First-principles data

r²SCAN run on cubic MgIr2Ge (Fm-3m, No. 225) finished: net moment = 0.00 μB per atom
r²SCAN run on tetragonal CaBe2Si2 (I4/mmm, No. 139) finished: net moment = 0.00 μB per atom
r²SCAN run on monoclinic CaMgP2O7 (C2, No. 5) finished: net moment = 0.00 μB per atom
rev-vdW-DF2 run on trigonal NH4In2I3 (P3m1, No. 156) finished: net moment = 0.00 μB per atom
r2SCAN+rVV10 run on monoclinic MgPH (C2, No. 5) finished: net moment = 0.00 μB per atom
LDA run on cubic K2PtHg (Fm-3m, No. 225) finished: net moment = 0.00 μB per atom
r2SCAN+rVV10 run on triclinic BeCO3·H2O (P1, No. 1) finished: net moment = 0.00 μB per atom
r²SCAN run on zavaritskite (BiOF) finished: net moment = 0.00 μB per atom
r²SCAN run on monoclinic PbPO3F (Cc, No. 9) finished: net moment = 0.00 μB per atom
r2SCAN+D4 run on MoTe2O7 (Pmn21) finished: net moment = 0.00 μB per atom
HSE06 run on BaPoO3 (R3c) finished: net moment = 0.00 μB per atom
r²SCAN run on tetragonal Na6BiTeF (I4mm, No. 107) finished: net moment = 0.00 μB per atom
r²SCAN run on hexagonal SrTiGe3 (P6_3/mmc, No. 194) (remark: the magnetic order is undecided) finished: net moment = 0.02 μB per atom
r2SCAN+rVV10 run on tetragonal Cs2AgGeBr4Cl2 (P4/mmm, No. 123) finished: net moment = 0.00 μB per atom
HSE06 run on monoclinic Ca2P2O7 (C2/m, No. 12) finished: net moment = 0.00 μB per atom
r²SCAN run on tetragonal LuZn3Ga (I4mm, No. 107) finished: net moment = 0.00 μB per atom
r2SCAN+rVV10 run on hexagonal ZnIn2Ga2O7 (P6_3/mmc, No. 194) finished: net moment = 0.00 μB per atom
r2SCAN+rVV10 run on KICl2 (P4/mmm) finished: net moment = 0.00 μB per atom
HSE06 run on rhombohedral RbIn(CO3)2 (R-3, No. 148) finished: net moment = 0.00 μB per atom
r2SCAN+rVV10 run on rhombohedral MgGaSbTe (R3m, No. 160) finished: net moment = 0.00 μB per atom
r²SCAN run on cubic Ru2TaIn (Fm-3m, No. 225) finished: net moment = 0.00 μB per atom
GGA-PBEsol run on CsIn2SnGe3Te2 (Amm2) finished: net moment = 0.00 μB per atom
r²SCAN run on cubic Cs2Sr2(CO3)3 (I2_13, No. 199) finished: net moment = 0.00 μB per atom
r²SCAN run on tetragonal Sr4Pt3 (P4/mmm, No. 123) finished: net moment = 0.00 μB per atom
GGA-PBEsol run on orthorhombic SrCaInN (Cmcm, No. 63) finished: net moment = 0.00 μB per atom
r2SCAN+rVV10 run on phenacite (Be2SiO4) finished: net moment = 0.00 μB per atom
r2SCAN+rVV10 run on tetragonal LiBO2 (I-42m, No. 121) finished: net moment = 0.00 μB per atom
r²SCAN run on hexagonal NaPbP (P6_3/mmc, No. 194) finished: net moment = 0.00 μB per atom
r2SCAN+rVV10 run on rhombohedral Pb2ScNbO6 (R3m, No. 160) finished: net moment = 0.00 μB per atom
r2SCAN+rVV10 run on triclinic C4H3ON (P-1, No. 2) finished: net moment = 0.00 μB per atom
r²SCAN run on LaYAg2 (Fm-3m) finished: net moment = 0.00 μB per atom
GGA-PBE run on tetragonal YCu2H (P4/nmm, No. 129) finished: net moment = 0.00 μB per atom